| Formula | Space group | Method | DOS at E_F [per eV per atom] |
|---|---|---|---|
| AlMn8Nb2Ta | P3m1, No. 156 | DFT (r2SCAN) | 0.67 |